Computed values

According to r²SCAN, wurtzite SiC has a maximum M2 (longitudinal acoustic mode) of 1.17 10⁻¹⁵ s³/kg, a Brillouin figure (n⁷p²/ρv)_max of 30.7 10⁻⁹ m² s/kg, a pressure coefficient of the mean refractive index of -2.20 10⁻³ per GPa and a stress-optical constant C_max of 2.77 per TPa.

According to r2SCAN+rVV10, the (20-1) surface of Y2Bi2O (C2/m) has a surface formation energy of 0.64 J/m².

At the r²SCAN level, the (102) surface of CuZn2GaS4 (I-42m) shows a surface formation energy of 0.59 J/m².

At the MPB, on r2SCAN+rVV10 with the gap of HSE06 level, Mg1 S1 (F-43m) shows a smallest distance between the centers of two waveguides for 633 nm light of 1133 nm.

At the r²SCAN level, the Ir4 Rb1 Sb12(301) surface (Im-3) shows a surface formation energy of 0.91 J/m².

According to r²SCAN, HoPtBi (F-43m) has an E_f of -1.18 eV per atom.

According to r2SCAN+rVV10, averaged at 300 K, Ag1 In1 Mg2 S4 (Cm) has a ⟨mh*⟩ of 1.10 m_0.

According to PBEsol, with independent particles, Pt4 Y1 (Imma) (gap: HSE06, wavelength: 193, period: 100, width: 30, height: 150) has a thin-film refractive index (n) at λ = 193 nm of 1.52 and an imaginary part of the film's refractive index at 193 nm of 2.14.

According to r2SCAN+rVV10, 1T-ZrSe2 has a B0 of 34 GPa.

At the r2SCAN+rVV10 level, K2NaAlAs2 (Ibam) shows a lattice contribution to the thermal conductivity at 300 K, maximized over direction (Boltzmann equation, r2SCAN functional) of 3.45 W/mK.

At the r2SCAN+rVV10 level, As2 Ca1 Sn2 (R-3m) shows a shear modulus μ of 36 GPa and a Young modulus of 86 GPa.

At the Boltzmann equation in r2SCAN level, diamond cubic Si (Fd-3m) shows an off-diagonal share of the lattice thermal conductivity at 300 K from r2SCAN Boltzmann transport of 0.52 %, an anisotropy factor κ_lat(max)/κ_lat(min) at T = 300 K from the BTE with the r2SCAN meta-GGA of 1.00, a lowest directional κL at 300 K (r2SCAN, phonon BTE) of 159.79 W/mK, a mean relative spectral width of the phonon modes at 300 K from Boltzmann transport theory at the r²SCAN level of 0.28 %, a mean κ_lat at T = 300 K obtained by solving the phonon Boltzmann equation with r2SCAN force constants of 159.79 W/mK and a r2SCAN orientationally averaged lattice thermal conductivity κ_lat for 20 nm grains at 300 K of 17.5 W/mK. In experiments on Si (Fd-3m), the thermal conductivity is 1.48 W/(cm K) (diamond, 300 K).

At the r²SCAN level, La1 Mg1 O6 Ru1 Sr1 (P21) shows a B0 of 148 GPa.

At the r2SCAN+DMFT at 600 K with no U on the anions level, N2 Sc1 Ti2 (Immm) shows a ratio of DMFT to DFT optical spectral weight up to 0.5 eV of 93 %, a daylight transmittance of a 10 nm film of the metal from dynamical mean-field theory of 32 %, a DMFT solar absorptance of a flat surface of 49.5 %, an absorption coefficient at a wavelength of 5000 nm from dynamical mean-field theory of 35.5 per μm, a DMFT reflectance at 5000 nm of 92 % and a paramagnetic gap from the DMFT optics calculation of 0.0 eV.

At the r²SCAN level, the Cu4 Y1 Zn2(301) surface (I4/mmm) shows a work function of 3.88 eV.

According to r2SCAN+rVV10, RbLaSe4 (P4/nbm) has a theoretical band gap of 1.12 eV.

At the r2SCAN+U level, the Bi2 Cu1 Fe1 O6(0001) surface (R3) (remark: may be polar) shows a surface formation energy of 0.86 J/m².

According to PBE0, Ca1 O4 Sc2 (Cmcm) has an E_f of -3.53 eV per atom.

At the r²SCAN level, Ca1 Ga2 N2 (R-3m) shows a lattice contribution to the thermal conductivity at 300 K, maximized over direction (Boltzmann equation, r2SCAN functional) of 23.39 W/mK.

According to r2SCAN+D4, Bi4 Se1 Te2 (P-3m1) has a magnetic moment of 0.00 μB per atom.

According to HSE06, Cs2InH5 (P4/mmm) has a theoretical band gap of 2.53 eV.

According to r2SCAN+rVV10, Ga1 S3 Sn1 (P-31m) has an E_f of -0.40 eV per atom.

At the PBEsol level, Sr3AgZn (P21/m) shows an E_f of -0.17 eV per atom.

According to r²SCAN, Mg3 Sn1 Y4 (R-3m) has a B0 of 51 GPa.

According to r²SCAN, PdCrO2 (R-3m) has a density ρ of 7.08 g/cm^3, a formation energy with respect to competing phases of -24 meV/atom, an E_coh per atom of 5.01 eV per atom and a N(EF) of 0.13 per eV per atom.

At the HSE06 level, Ag1 Cs1 Te3 Zr1 (Cmcm) shows a theoretical minimum direct energy gap of 0.25 eV.

According to Boltzmann equation in the hybrid HSE06, with Ti's mass set to 178.5, karrooite (MgTi2O5) (temperature: 300, mass of: Ti, mass: 178.5) has a direction-averaged lattice thermal conductivity κ_lat at 300 K from the HSE06 phonon BTE with one element's atomic mass altered of 8.45 W/mK, a phonon thermal conductivity κph in the best heat-conducting direction at 300 K from HSE06 Boltzmann transport, with the mass of one atomic species altered of 10.21 W/mK, a lowest directional κL at 300 K from the HSE06 phonon Boltzmann transport equation with one element's mass modified of 6.74 W/mK, a ratio of maximum to minimum directional lattice thermal conductivity at 300 K from the Boltzmann transport equation with HSE06 and a modified atomic mass for one element of 1.52, an average κL without isotope scattering at 300 K (HSE06 BTE, one element's mass modified) of 8.53 W/mK and a mean relative phonon linewidth at 300 K (BTE, HSE06, one element's mass changed) of 3.11 %.

At the a thermal average over PBEsol's bands (fitted to HSE06's) level, Mo1 S1 Se1 (P-3m1) shows a HSE06 conductivity effective mass of electrons of 0.732 m_0.

According to r²SCAN, the NiAs-type IrSn(21-30) surface (P63/mmc) has a work function of 4.63 eV.

At the G0W0 from r2SCAN (with r2SCAN's spin-orbit coupling added) level, As1 Bi1 O4 (P21/c) shows a minimum vertical band gap from one-shot GW with spin-orbit coupling of 5.07 eV and a theoretical G₀W₀+SOC gap difference Eg(direct) − Eg(fundamental) of 0.14 eV.

At the r2SCAN+rVV10 level, ordered Ta1.5Nb0.5Se (P4mm) shows a magnetic moment of 0.00 μB per atom.

At the RPBE level, the (131) surface of MgAu2 (Cmcm) (remark: on (131), next to Au) shows a dissociative adsorption barrier of gas-phase H2 (RPBE) of 1.02 eV and a RPBE transition-state energy for H2 dissociation of 1.02 eV.